When a (11-20) thin film of NiCuAl3 (thickness ≈ 8 Å) is calculated with HSE06 hybrid DFT, the calculated energy gap is 0.00 eV.

When Al_Ag in Ag2O3 [Fdd2] (site fraction 1/12) is calculated with DD-RSH-CAM, the calculated largest eigenvalue gap in the neighborhood of the Fermi level is 1.615 eV and the calculated HOMO-LUMO energy gap ΔE_HL is 1.615 eV.

We ran PET-OMat-S (machine-learned potential) on a (11-20)-oriented surface of BaCaNi4Ge2 [P-6m2] (10.2 Å thick film) and found that its γ_surf is 1.01 J/m^2.

When Cr substituting for Cu in Cu2CdGeTe4 [I-42m] (1 in 8) is calculated with MS0 (remark: doubtful: it includes the strain energy of another functional's geometry), the substitution energy E_sub is 0.61 eV.

We ran HSE06@PBE on Hf2ZrSe6 [C2/m] and found that its calculated energy gap is 1.22 eV.

When a freestanding sheet of La2PbI2 [P-3m1] (layer number N = 1) is calculated with HISS+SOC, the calculated lowest direct bandgap is 0.764 eV and the m_h* (harmonic average over directions) is 0.348 mₑ.

When a (110)-oriented surface of CoCr2Se4 [C2/m] (3.4 Å thick film) is calculated with r2SCAN+rVV10, the calculated energy gap is 0.00 eV.

We ran DFT-LDA on CsRb3Cd2Sn2Te8 [P222] and found that its m_h* (harmonic average over directions) is 0.542 mₑ.